Calculations on an unsupported 6-cation-layer ZrO₂ (1̄11) slab cleaved from the monoclinic P21/c phase (with 2 H2O taken up on each face, doped with 2 Gd for Zr and 1 O vacancy per 44 Å² cell, dopants in the outermost cation layer) with PBEsol on r2SCAN+rVV10 geometries (remark: the same calculation in r2SCAN+rVV10 missed its lab check) yield a dopant segregation energy relative to the middle of the slab (negative = favorable) of -0.839 eV per Gd.

With r2SCAN on r2SCAN+rVV10 geometries, we obtain for a free-standing (-111) film of 6 cation layers cut from monoclinic (P21/c) Hf0.5Zr0.5O2 (Hf and Zr in alternate planes, with 2 H2O taken up on each face, doped with 2 Gd for Hf and 1 O vacancy per 44 Å² cell, dopants in the second cation layer at the face with the higher vacuum level before doping) (remark: the same calculation in r2SCAN+rVV10 missed its lab check) a dopant segregation energy relative to the middle of the slab (negative = favorable) of -0.253 eV per Gd.